Calculations on Sn$_{4}$AuSeS$_{2}$ (space group P2/m) with r2SCAN meta-GGA yield an unscreened free-electron (Drude) plasma energy of 4.19 eV, a minimum principal-axis bare plasma energy ħω_p,min of 4.04 eV, a lowest plasmon energy ħω_pl of 15.75 eV, a −Re(ε)/Im(ε) at a wavelength of 633 nm of 0.17, a solar absorptance of an opaque sample of 38 % and a VLT (10 nm film) of 20 %. Calculations on Sr$_{2}$O$_{2}$H$_{2}$ICl (space group P3m1) with HSE06 hybrid DFT yield a calculated bandgap of 4.38 eV. Calculations on La$_{4}$SbPTe$_{2}$ (space group P2/m) with r2SCAN+rVV10 yield a (ρλ)_max (worst transport axis) of 29.2 ×10⁻¹⁶ Ω m². Calculations on Cs$_{2}$CeAs$_{2}$O$_{8}$ (space group I4$_{1}$/amd) with r2SCAN shifted to the HSE06 gap yield an index of refraction at 589 nm for light polarized perpendicular to the c-axis of 1.88 and a refractive index along the c axis at 589 nm of 1.93. Calculations on Pt$_{3}$RhSr$_{2}$Sb$_{4}$ (space group P$\bar{4}$m2) with r2SCAN meta-GGA yield a n(Sb 5p) per atom summed over filled states of 3.6 and a Sb 5p-band center vs. E$_{F}$ (occupied states) of -3.91 eV. Calculations on Ag$_{2}$Te (space group P$\bar{3}$m1) with r2SCAN+rVV10 yield a density-of-states mass of conduction electrons of 0.056 mₑ, a 300 K effective density of conduction-band states N$_{C}$ of 3.3e+17 cm⁻³, a splitting between the lowest and second-lowest conduction bands of 1.30 eV, a m$_{h}$* of 0.66 mₑ, a hole density-of-states effective mass of 2.1 mₑ and an effective density of states in the valence band at 300 K of 7.5e+19 cm⁻³. Experiment gives Ag2Te (β, Fm-3m) a hole mass of 1.5 m_e. With r2SCAN meta-GGA, we obtain for L21 Co$_{2}$MnAs a volume per atom of 11.8 Å³ per atom. Calculations on TlCuSe$_{2}$O$_{8}$ (space group R$\bar{3}$) with HSE06 hybrid DFT yield a calculated E$_{g}$^dir of 1.51 eV and a calculated E$_{g}$ (with SOC) of 1.50 eV. With r2SCAN meta-GGA, we obtain for Y$_{3}$GeN (space group Cmcm) a n(Y 4d) per atom summed over filled states of 1.9, an Y 4d-band center vs. E$_{F}$ (occupied states) of -2.17 eV, a n(Ge 4s) per atom summed over filled states of 1.4, a Ge 4s-band center vs. E$_{F}$ (occupied states) of -8.48 eV, a n(Ge 4p) per atom summed over filled states of 3.2 and a Ge 4p-band center vs. E$_{F}$ (occupied states) of -2.22 eV. Calculations on Sn$_{3}$IrSr$_{3}$ (space group C2/m) with r2SCAN meta-GGA yield a total DOS at the Fermi energy calculated with SOC of 0.52 per eV per atom. With r2SCAN meta-GGA, we obtain for Fe3InSnS2 (space group R-3m) a shortest Fe–S distance of 2.24 angstrom, a shortest Fe–Sn distance of 2.72 angstrom and a shortest Fe–In distance of 2.80 angstrom. Calculations on Mo$_{2}$NbTa$_{2}$Ti$_{4}$ (space group P$\bar{1}$) with r2SCAN meta-GGA yield a shear modulus of 55.3 GPa, an E-modulus of 149 GPa, a Poisson's coefficient ν of 0.35, a crystallographic density D$_{x}$ of 9.14 g cm⁻³, a bulk modulus of 165 GPa and a universal elastic anisotropy index of 0.26.